Computed values

At the HSE06 level, S substituting for O in La5Si3O in Fmmm (1 in 4) (remark: doubtful: the cells may differ in a second way, such as a distortion that only some of them made, so their differences needn't come from the stated change) shows a DOS within ~0.4 eV of EF of 0.627 states/eV per atom.
At the r²SCAN+rVV10 level, ZrTi2Pt2NiGe3 in Cm shows a hole effective mass mh* harmonically averaged over directions of 0.602 m_0 and an energy relative to the composition-weighted average of Ti3Pt2NiGe3 and Zr3Pt2NiGe3 in their Imm2 forms of 15.12 meV per atom.
At the r2SCAN level, La1 Mg1 Ni2 P2 in P-3m1, #164 shows a DOS within ~0.2 eV of EF of 0.471 states/eV per atom.
According to HSEsol, the (11-20) facet of Hg1 Mn1 Te2 in R-3m, #166 (t_film = 5.7 Å) has a magnetic moment per atom of 0.89 μ_B/atom.
At the r2SCAN level, the point defect Au_Ag (site 3 of 4) in Ag7 Al1 in Pmmm, #47 (1 of 28 replaced) shows an a of 2.923 Å, a lattice constant b of 5.843 Å, a c-axis lattice parameter of 7.970 Å, an average bond length at the dopant site (12 nearest neighbors) of 2.903 Å and a relative variation of the volume per atom of 0.048 %.
According to PBEsol, As substituting for O in Ba3NiN2O in P4/mmm (1 in 4) has a substitution energy E_sub of 4.48 eV.
According to r2SCAN, the neutral point defect Ca_i in Al1 Ca2 Ga3 Pt4 in P-4m2, #115 (30-atom supercell) has a DOS within ~0.4 eV of EF of 0.381 states/eV per atom.
At the LDA level, the point defect S_N (site 2 of 2) in Mg1 N1 Sc3 in P1, #1 (1 of 6 replaced) (remark: doubtful: it includes the strain energy of another functional's geometry) shows a substitution energy E_sub of 0.91 eV.
According to HISS+SOC, the (100) facet of Hf1 N2 Nb1 in Pbcm, #57 (t_film = 12.2 Å) has an E_vac − EF of 4.12 eV.
According to PBEsol, Fe substituting for Ga (site 3 of 5) in Ga5AlAs3Sb3 in Pm (1 in 10) has an a of 7.170 Å, a lattice constant b of 4.138 Å, a c-axis lattice parameter of 10.27 Å, an average bond length at the dopant site (4 nearest neighbors) of 2.459 Å and a relative variation of the volume per atom of -1.375 %.
At the r²SCAN+rVV10 level, the neutral point defect V_O (4-fold site) in Fe1 O8 Rb1 S2 in P-3, #147 (36-atom supercell) (remark: not the ground state) shows a calculated largest spacing between adjacent energy levels near the Fermi level of 1.329 eV and a calculated gap between the highest occupied and lowest unoccupied levels of 1.329 eV.
At the vdW-DF3-opt1 level, the (010) surface of In8GaBi2 in Immm (8.0 Å film) shows an E_vac − EF of 4.11 eV.
According to r2SCAN, the point defect Rb_Cs (site 1 of 2) in Cs3 O4 Re1 in I-42m, #121 (1 of 12 replaced) has an a of 6.751 Å, a c-axis lattice parameter of 8.373 Å, an average bond length at the dopant site (4 nearest neighbors) of 2.992 Å and a relative variation of the volume per atom of -0.889 %.
According to EV93, S3 Sb1 Sc1 in P2_1/m, #11 has a hole effective mass mh* harmonically averaged over directions of 0.649 m_0.
At the PET-OMAD-S (machine-learned potential) level, As1 P3 Sc2 Ti6 in Amm2, #38 shows an E_form of -1.11 eV/atom.
According to PBEsol, the (001) facet of Co1 Rh8 in I4/mmm, #139 (t_film = 7.5 Å) (remark: not the ground state) has a DOS within ~0.2 eV of EF of 1.808 states/eV per atom, a spin polarization ratio near the Fermi energy of -0.91 % and a largest on-site spin moment of 1.822 μB.
At the HSE06 level, the point defect Ge_Ga (site 2 of 2) in ordered In1.5Ga0.5O3 in R-3, #148 (1 of 4 replaced) shows a calculated largest spacing between adjacent energy levels near the Fermi level of 2.704 eV and a calculated gap between the highest occupied and lowest unoccupied levels of 0.000 eV.
According to LDA, Br1 H1 Hf1 Se1 in R3m, #160 has a calculated E_gap of 1.75 eV.
According to HSE06, the (010) facet of ordered Hf0.25Ti1.75N in Imm2, #44 (t_film = 10.4 Å) has an E_vac − EF of 3.60 eV.
At the r2SCAN level, the neutral point defect V_Zr in a sheet of Te1 Zr1 (36-atom supercell) (remark: doubtful) shows an E_vac − EF of 3.85 eV.
According to HISS, the (11-20) facet of Co2 Ir1 in P-6m2, #187 (t_film = 6.5 Å) (remark: not the ground state; doubtful: it includes the strain energy of another functional's geometry) has a specific surface energy of 1.84 J/m^2.
According to DD-RSH-CAM, H1 Rb1 S1 in R3m, #160 has a calculated largest spacing between adjacent energy levels near the Fermi level of 6.106 eV and a calculated gap between the highest occupied and lowest unoccupied levels of 6.106 eV.
At the r2SCAN level, In1 O3 V1 in R3c, #161 shows a largest on-site spin moment of 1.863 μB and an energy relative to the composition-weighted average of In2O3 and V2O3 in their R-3c forms of 52.06 meV per atom.
At the PBEsol level, the point defect Sr_La in As2 Ir1 La1 Pd1 in P4/nmm, #129 (1 of 8 replaced) shows a DOS within ~0.4 eV of EF of 0.464 states/eV per atom.